Compound; System; Theory; Result
TS1 of aqueous Si-Si oxidation by ClO⁻ in the Si cluster model SiH(OH)₂-SiH₃; "3 further explicit waters, etchant at 1 mol/L, multistep oxidation; at this point: Si-O forms"; ωB97M-V/SMD//B3LYP-D4; "Wiberg bond index of the Si–Si bond to the leaving group 0.92; intrinsic atomic orbital (IAO) charge on the Si center 1.25 e; IAO-derived partial atomic charge on the Si being displaced 0.29 e; Si-O WBO (bond being formed) 0.07"
first transition state in the aqueous cleavage of the Si-Si bond of Si(OH)3-SiH2PH2 (a cluster model of phosphorus-doped silicon) by HF; "3 further explicit waters, etchant at 1 mol/L, associative path; at this point: Si-F forms"; ωB97M-V/SMD//B3LYP-D4; "Wiberg bond index of the Si–Si bond to the leaving group 0.88; intrinsic atomic orbital (IAO) charge on the Si center 1.54 e; IAO-derived partial atomic charge on the Si being displaced 0.31 e; Si-F WBO (bond being formed) 0.20"
the first intermediate in the aqueous cleavage of the Si-Si bond of SiF3-SiH(SiH3)2 (a cluster model of silicon) by F⁻; "3 further explicit waters, etchant at 1 mol/L, associative path; at this point: adduct"; ωB97M-V/SMD//B3LYP-D4; "Wiberg bond index of the Si–Si bond to the leaving group 0.87; intrinsic atomic orbital (IAO) charge on the Si center 1.71 e; IAO-derived partial atomic charge on the Si being displaced -0.10 e"
first transition state in the aqueous cleavage of the Si-Si bond of Si(OH)3-SiH2PH2 (a cluster model of phosphorus-doped silicon) by OH⁻; "3 further explicit waters, etchant at 1 mol/L, associative path; at this point: Si-O forms and H transfer"; ωB97M-V/SMD//B3LYP-D4; "Wiberg bond index of the Si–Si bond to the leaving group 0.88; intrinsic atomic orbital (IAO) charge on the Si center 1.53 e; IAO-derived partial atomic charge on the Si being displaced 0.29 e; Si-O WBO (bond being formed) 0.16"
the second transition state in the aqueous oxidation of the Si-Si bond of SiF3-Si(SiH3)(GeH3)2 (a cluster model of SiGe) by peracetic acid; "3 further explicit waters, etchant at 1 mol/L, multistep oxidation; at this point: Si-O forms, Si-Si breaks, O-O breaks and H transfer"; ωB97M-V/SMD//B3LYP-D4; "Wiberg bond index of the Si–Si bond to the leaving group 0.69; intrinsic atomic orbital (IAO) charge on the Si center 1.75 e; IAO-derived partial atomic charge on the Si being displaced -0.12 e"
transition state 2 for oxidative attack of aqueous H₂O₂ on the Si-Si bond of the Si model cluster Si(SiH₃)F₂-SiH₃; "2 further explicit waters, etchant at 1 mol/L, multistep oxidation; at this point: Si-O forms, Si-Si breaks, O-O breaks and 2 H transfers"; ωB97M-V/SMD//B3LYP-D4; "Wiberg bond index of the Si–Si bond to the leaving group 0.79; intrinsic atomic orbital (IAO) charge on the Si center 1.25 e; IAO-derived partial atomic charge on the Si being displaced 0.23 e"
first transition state in the aqueous cleavage of the Si-Si bond of SiH(SiH3)(OH)-SiH3 (a cluster model of silicon) by OH⁻ with N(CH3)4⁺; "3 further explicit waters, etchant at 1 mol/L, its parts already together, associative path; at this point: Si-O forms and H transfer"; ωB97M-V/SMD//B3LYP-D4; "Wiberg bond index of the Si–Si bond to the leaving group 0.96; intrinsic atomic orbital (IAO) charge on the Si center 0.68 e; IAO-derived partial atomic charge on the Si being displaced 0.34 e; Si-O WBO (bond being formed) 0.10"
second transition state in the aqueous cleavage of the Si-Si bond of Si(OH)F-Si on an edge of a ten-atom cage cut from silicon and capped with H, as on a (100) face (a cluster model of silicon) by HF with H3O⁺; "3 further explicit waters, etchant at 1 mol/L, its parts already together, associative path; at this point: Si-Si breaks and H transfer"; ωB97M-V/SMD//B3LYP-D4; "Wiberg bond index of the Si–Si bond to the leaving group 0.10; intrinsic atomic orbital (IAO) charge on the Si center 1.62 e; IAO-derived partial atomic charge on the Si being displaced -0.42 e"
second transition state in the aqueous oxidation of the Si-Si bond of SiH(OSiH3)(SiH3)-SiH3 (a cluster model of silicon's native oxide) by H2O2 with NH3; "3 further explicit waters, etchant at 1 mol/L, its parts already together, multistep oxidation; at this point: Si-O forms, Si-Si breaks, O-O breaks and H transfer"; ωB97M-V/SMD//B3LYP-D4; "Wiberg bond index of the Si–Si bond to the leaving group 0.68; intrinsic atomic orbital (IAO) charge on the Si center 0.88 e; IAO-derived partial atomic charge on the Si being displaced 0.26 e"
the second transition state in the aqueous cleavage of the Si-Si bond of Si(SiH3)2(OH)-SiH3 (a cluster model of silicon) by water; "6 further explicit waters, in pure water, associative path; at this point: H transfer"; ωB97M-V/SMD//B3LYP-D4; "Wiberg bond index of the Si–Si bond to the leaving group 0.42; intrinsic atomic orbital (IAO) charge on the Si center 0.89 e; IAO-derived partial atomic charge on the Si being displaced -0.08 e"
initial transition state for cleaving the Si-Si bond of SiH₂(SiH₃)-SiH₃ (cluster model of Si) with aqueous HF; "1 further explicit water, etchant at 1 mol/L, associative path; at this point: Si-F forms and H transfer"; ωB97M-V/SMD//B3LYP-D4; "Wiberg bond index of the Si–Si bond to the leaving group 0.96; intrinsic atomic orbital (IAO) charge on the Si center 0.44 e; IAO-derived partial atomic charge on the Si being displaced 0.37 e; Si-F WBO (bond being formed) 0.27"
the intermediate in the aqueous oxidation of the Si-Si bond of SiH(OSiH3)(SiH3)-SiH3 (a cluster model of silicon's native oxide) by peracetic acid with HF; "3 further explicit waters, etchant at 1 mol/L, its parts already together, multistep oxidation; at this point: adduct"; ωB97M-V/SMD//B3LYP-D4; "Wiberg bond index of the Si–Si bond to the leaving group 0.90; intrinsic atomic orbital (IAO) charge on the Si center 0.77 e; IAO-derived partial atomic charge on the Si being displaced 0.33 e"
the first transition state in the aqueous oxidation of the Si-Si bond of SiH(SiH3)F-SiH3 (a cluster model of silicon) by H2O2 with HF; "3 further explicit waters, etchant at 1 mol/L, its parts already together, multistep oxidation; at this point: Si-O forms and H transfer"; ωB97M-V/SMD//B3LYP-D4; "Wiberg bond index of the Si–Si bond to the leaving group 0.97; intrinsic atomic orbital (IAO) charge on the Si center 0.72 e; IAO-derived partial atomic charge on the Si being displaced 0.37 e; Si-O WBO (bond being formed) 0.15"
the second transition state in the aqueous oxidation of the Si-Si bond of SiF3-SiH(SiH3)2 (a cluster model of silicon) by HO2⁻; "3 further explicit waters, etchant at 1 mol/L, multistep oxidation; at this point: Si-O forms, Si-Si breaks, O-O breaks and H transfer"; ωB97M-V/SMD//B3LYP-D4; "Wiberg bond index of the Si–Si bond to the leaving group 0.56; intrinsic atomic orbital (IAO) charge on the Si center 1.82 e; IAO-derived partial atomic charge on the Si being displaced -0.04 e"
second transition state in the aqueous oxidation of the Si-Si bond of SiF-Si at a corner of a ten-atom cage cut from silicon and capped with H, as on a (111) face (a cluster model of silicon) by HO2⁻; "3 further explicit waters, etchant at 1 mol/L, multistep oxidation; at this point: Si-O forms, Si-Si breaks, O-O breaks and H transfer"; ωB97M-V/SMD//B3LYP-D4; "Wiberg bond index of the Si–Si bond to the leaving group 0.70; intrinsic atomic orbital (IAO) charge on the Si center 0.52 e; IAO-derived partial atomic charge on the Si being displaced 0.60 e; Si-O WBO (bond being formed) 0.19"
second transition state in the aqueous oxidation of the Si-Si bond of SiH(SiH3)(OH)-SiH3 (a cluster model of silicon) by H2O2 with F⁻; "3 further explicit waters, etchant at 1 mol/L, its parts already together, multistep oxidation; at this point: Si-O forms, Si-Si breaks, O-O breaks and H transfer"; ωB97M-V/SMD//B3LYP-D4; "Wiberg bond index of the Si–Si bond to the leaving group 0.66; intrinsic atomic orbital (IAO) charge on the Si center 0.90 e; IAO-derived partial atomic charge on the Si being displaced 0.26 e"
first intermediate (INT1) of the F⁻-induced Si-Si bond cleavage in SiH(SiH₃)₂-SiH₃ (silicon cluster model) in water; "2 further explicit waters, etchant at 1 mol/L, associative path; at this point: adduct"; ωB97M-V/SMD//B3LYP-D4; "Wiberg bond index of the Si–Si bond to the leaving group 0.97; intrinsic atomic orbital (IAO) charge on the Si center 0.36 e; IAO-derived partial atomic charge on the Si being displaced 0.34 e; Wiberg bond order (WBO) of the new silicon–fluorine bond 0.27"
solvated second intermediate (INT2) in HF₂⁻ cleavage of the Si-Si bond of cluster Si(SiH₃)(OH)₂-SiH₃ (Si model) in aqueous solution; "4 further explicit waters, etchant at 1 mol/L, associative path; at this point: adduct"; ωB97M-V/SMD//B3LYP-D4; "Wiberg bond index of the Si–Si bond to the leaving group 0.91; intrinsic atomic orbital (IAO) charge on the Si center 1.13 e; IAO-derived partial atomic charge on the Si being displaced 0.30 e; Wiberg bond order (WBO) of the new silicon–fluorine bond 0.35"